At the DFT-r2SCAN level, hexagonal La₂PdSi₃ [P6/mmm] shows a K_0 of 96 GPa. At the r2SCAN+rVV10 level, C4H12CoN2O6S2 [P21/c] shows a Bader partial charge averaged over N sites of -1.13 e, a Bader partial charge averaged over H sites of 0.19 e, a Bader partial charge averaged over Co sites of 1.42 e, a Bader partial charge averaged over C sites of 0.10 e, a Bader partial charge averaged over O sites of -1.41 e and a Bader partial charge averaged over S sites of 3.32 e. At the DFT-r2SCAN level, CaTi3Bi4 [Fmmm] shows an unscreened Drude plasma energy of 2.40 eV, a minimum Drude plasma frequency over polarization directions of 0.57 eV, an energy of the lowest-lying plasmon of 15.87 eV, a total solar absorptance of an opaque surface of 47 %, a visible transmittance T_vis at a film thickness of 10 nm of 26 % and a spectral width of the hyperbolic regime of 0.03 eV. According to DFT-r2SCAN, monoclinic Ag₂Mg₃Cl₈ [C2/m] has an E_above_hull of 15 meV per atom, an atomization energy per atom of 3.32 eV atom⁻¹ and a crystallographic density D_x of 3.16 g/cc. At the r2SCAN+rVV10 level, rhombohedral CaZrSb₂ [R3̄m] shows a ΔH_f of -1.00 eV atom⁻¹. At the DFT-r2SCAN level, trigonal Zr₃GaCN [P3̄m1] shows a N_4d(E_F) of Zr in states/(eV·Zr atom) of 0.57, a N_4s(E_F) of Ga in states/(eV·Ga atom) of 0.017, a N_4p(E_F) of Ga in states/(eV·Ga atom) of 0.19, a N_2p(E_F) of C in states/(eV·C atom) of 0.047 and a N_2p(E_F) of N in states/(eV·N atom) of 0.14. According to DFT-r2SCAN, rhombohedral ordered ScSe₀.₅S₀.₅ [R3̄m] has a reflectivity at 450 nm of 15 %, a reflectivity at 550 nm of 55 %, a reflectivity at 633 nm of 62 % and a reflectivity at 650 nm of 64 %. At the r2SCAN+rVV10 shifted to the HSE06 gap level, TaMoS4 [Cmm2] shows a computed E_onset − E_g of 0.20 eV, an E_onset (direct absorption, α = 10/μm) of 0.75 eV, a direct contribution to the absorption coefficient at 589 nm of 2.0 per μm and a maximum theoretical PV efficiency for a 0.5-micrometer-thick absorber (direct absorption only) of 14.7 %. At the r2SCAN shifted to the HSE06 gap level, rhombohedral NH₄Zr₂(PO₄)₃ [R3c] shows a n(E ⊥ c) at 589 nm of 1.67 and a c-axis refractive index at 589 nm of 1.69. According to DFT-r2SCAN, monoclinic Li₂PtO₃ [C2/m] has a Pt 5d PDOS per atom integrated over occupied states of 7.7, a band center ε_5d − E_VBM of occupied Pt states of -3.64 eV, an O 2p PDOS per atom integrated over occupied states of 5.0 and a band center ε_2p − E_VBM of occupied O states of -3.46 eV. According to r2SCAN+U, trigonal CuIr₂O₆ [P321] has an average Bader volume of Cu of 7.6 Å^3, an average Bader volume of Ir of 11.5 Å^3 and an average Bader volume of O of 10.1 Å^3. According to DFT-r2SCAN, orthorhombic BaSrSn [Pnma] has an average Bader volume of Ba of 33.0 Å^3, an average Bader volume of Sr of 25.9 Å^3 and an average Bader volume of Sn of 64.5 Å^3. At the DFT-r2SCAN level, monoclinic Ni₃RhSi₄ [Pm] shows an elastic stiffness constant C11 of 315 GPa, an elastic stiffness constant C12 of 180 GPa, an elastic stiffness constant C13 of 107 GPa, an elastic stiffness constant C22 of 208 GPa, an elastic stiffness constant C23 of 159 GPa and an elastic stiffness constant C33 of 292 GPa. At the DFT-r2SCAN level, SrGeV2O8 [C2/m] shows a hole effective mass along b of 1.2 m_e, an effective mass of holes at an angle of 5° to [101̄] of 3.4 m_e and an effective mass of holes at an angle of 4° to [101] of 7.7 m_e. At the r2SCAN+rVV10 level, triclinic C₁₆H₁₅N₅O [P1̄] shows a shortest C–H bond length of 1.08 angstrom, a shortest C–O bond length of 1.22 angstrom, a shortest N–N distance of 1.29 angstrom and a shortest C–N bond length of 1.36 angstrom. At the DFT-r2SCAN level, orthorhombic K₃TbGe₃O₈(OH)₂ [Pnma] shows a shortest O–H bond length of 1.00 angstrom, a shortest Ge–O bond length of 1.71 angstrom, a shortest Tb–O bond length of 2.22 angstrom and a shortest K–O bond length of 2.69 angstrom.